## BiNbO6Sn2, nanosheet, under an in-plane biaxial strain of +1.6%
DFT-HSE06 results
computed minimum direct band gap: 3.830 eV

## BaCaHf2O6 (Fm-3m, No. 225)
PBE0 results
computed minimum direct band gap: 6.052 eV

## Zr2GeSiO8 (I-4)
HSE06@PBE results
computed minimum direct band gap: 6.468 eV

## BiLi2NbO6 (R-3, No. 148)
DFT-PBEsol results
computed minimum direct band gap: 1.678 eV

## ordered Hf0.75Zr0.25O2 (C2/m, No. 12), (001) plane strained biaxially by -3%
r2SCANh results
computed minimum direct band gap: 5.385 eV

## AlSb
GW (G0W0 from PBE) results
computed minimum direct band gap: 2.205 eV
expt.: smallest direct gap = 2.38 eV (sphalerite)

## FeNiSi2 (P21, No. 4), (001) plane strained biaxially by -1.5%
MS2 results
remark: doubtful: the gap is so narrow that the bands may be crossed or inverted
computed minimum direct band gap: 0.268 eV

## CLi4SrTe (R3m, No. 160)
r2SCANh results
computed minimum direct band gap: 1.056 eV

## chalcopyrite InLiTe2
DFT-PBE results
computed minimum direct band gap: 1.386 eV
expt.: band gap = 1.46 eV (chalcopyrite)

## HfZrO4 (Pc), -1% biaxial strain in the (001) plane
DFT-PBEsol results
computed minimum direct band gap: 4.172 eV

## HfO6Pb2Ti (R3m, No. 160)
DFT-PBEsol results
computed minimum direct band gap: 2.687 eV

## CaH2O2 (P-3m1), -1.5% biaxial strain in the (0001) plane
PBE0 results
computed minimum direct band gap: 6.892 eV

## Ag3LiO2 (Ibam, No. 72), (001) plane strained biaxially by +0.75%
DFT-PBEsol results
computed minimum direct band gap: 0.790 eV

## Cd2HgSeTe2 (P3m1, No. 156), ε_biax = +1.5% in the (0001) plane, all other strains zero
PBEsol0 results
computed minimum direct band gap: 0.928 eV

## ordered AlP0.5As0.5 (P3m1, No. 156)
HSE06@PBE results
computed minimum direct band gap: 2.773 eV

## KLaSn2O6 (P4/mmm), -3% uniaxial strain along [001]
HSE06@PBE results
computed minimum direct band gap: 4.001 eV